Task: estimate the DFT-HSE06 result for an adatom of H on free-standing monolayer WS2 (2H) under 4% biaxial tension.
Answer: lowest-energy charge state for a mid-gap Fermi level 1 e, highest stable charge state 1 e and lowest accessible stable charge state q 0.00 e

Q: What does rev-vdW-DF2 give for Au_Se defect in a free-standing 2H-WSe₂ monolayer?
A: The lowest-energy charge state for a mid-gap Fermi level is 0.00 e.

Q: What does r2SCAN+rVV10 give for Pt_Mo–H_ad complex in free-standing monolayer 2H-MoS₂?
A: The lowest-energy charge state for a mid-gap Fermi level is 0.00 e.